First-principles data

When the tantalum–nitrogen complex (Ta_Hf–N_O) in HZO (No. 7) (polar orthorhombic phase, Hf and Zr in alternate (001) planes, charge 0, at a 4-fold site of O, C1 symmetry, local vibrational mode: the only one) is calculated with r2SCAN meta-GGA (remark: may lie within the host's longitudinal optical band), the KE(defect N)/KE(mode) is 0.50, the modal KE fraction (O neighbour, 2.50 Å from defect N) is 0.18, the mode KE fraction on one nearby O is 0.08, the modal KE fraction (O neighbour, 2.51 Å from defect N) is 0.03 and the modal KE fraction (O neighbour, 2.62 Å from defect N) is 0.02.